Crystal & Space group & Case & Functional & Remark & Result & experiment \\
\hline
InGaPAs & R3m & neutral Ga$_\text{i}$ defect, under +1.5% of biaxial strain in the (0001) plane (on the ordered crystal's own axes), 28-atom cell, from the pure elements & MACE-MPA-0 (machine-learned potential) & - & formation energy 2.14 eV & - \\
AgCuO4 & Imma & - & PBEsol & - & lattice constant a 5.477 Å; lattice constant b 6.066 Å; lattice constant c 9.192 Å; density 5.121 g/cm³; mean distance to the nearest neighbour 1.929 Å; shortest distance between two atoms 1.862 Å & - \\
anatase-type SnO$_{2}$ (110) & - & 5.7 Å film & PBE & doubtful: it includes the strain energy of another functional's geometry & surface energy 1.27 J/m² & - \\
Cu$_{2}$FeSnS$_{4}$ & Fmm2 & Ga$_\text{Sn}$ defect, 1 in 4 & r2SCAN & doubtful: it includes the strain energy of another functional's geometry & substitution energy -0.95 eV & - \\
NbN & P-3m1 & Cl$_\text{N}$ defect, 1 in 18 & r2SCAN & - & density of states within about 0.4 eV of the Fermi level 0.335 states/eV per atom & - \\
rock-salt ZrN & Fm-3m & (001) surface, 13.8 Å film & LDA & - & work function 2.71 eV & ZrN (Fm-3m): work function = 3.9 eV \\
Cu$_{2}$InAlSe$_{4}$ & I-4 & neutral Va$_\text{In}$ defect, 32-atom cell & LDA & - & computed widest gap near the Fermi level 0.280 eV; computed gap between filled and empty levels 0.000 eV & - \\
InGaO3 & R-3 & - & PBEsol & - & computed widest gap near the Fermi level 1.298 eV; computed gap between filled and empty levels 1.298 eV & InGaO3 (β-Ga2O3 type, C2/m): band gap = 3.3 eV (approximate) \\
TaAsO$_{5}$ & Pnma & neutral Va$_\text{O}$ defect (site 4 of 4), 28-atom cell, from the pure elements & PBE & doubtful & formation energy 1.99 eV & - \\
MoO$_{3}$-II & - & F$_\text{O}$ defect (site 2 of 3), 1 in 24 & r2SCAN & doubtful: it includes the strain energy of another functional's geometry & substitution energy -0.55 eV & - \\
LiF (110) & Fm-3m & 9.9 Å film & HSE06@PBE & - & ionization potential 8.98 eV & LiF (Fm-3m): ionisation energy = 12.3 eV (approximate; called work function, vacuum level to valence band top) \\
chalcopyrite AgInSe$_{2}$ (110) & I-42d & 8.6 Å film & rev-vdW-DF2 & - & ionization potential 5.81 eV & - \\